DFT results

| Formula | Case | Method | Remark | Initial-state contribution to the In 1s binding energy shift from the average over In atoms in the defect-free film [eV] | Initial-state ΔBE(In 1s) vs. the same atom without the defect [eV] |
|---|---|---|---|---|---|
| amorphous InGaZnO4 of low density (4.75 g/cm³) | In atom (with a share of the trapped electrons; neighbours O at 2.12, 2.17, 2.20 and 2.57 Å; nearest metal Ga at 2.95 Å; 1.68 Å from the defect) at an O vacancy (charge 0; the missing O was bonded to 1 In, 1 Ga and 1 Zn; nearest metals In at 1.7 Å, Ga at 1.7 Å, Zn at 2.4 Å, Ga at 3.0 Å and Zn at 3.7 Å) | r²SCAN | not checked against measurements; a learned potential made the glass; with the core hole its sign may differ | 0.50 | 0.40 |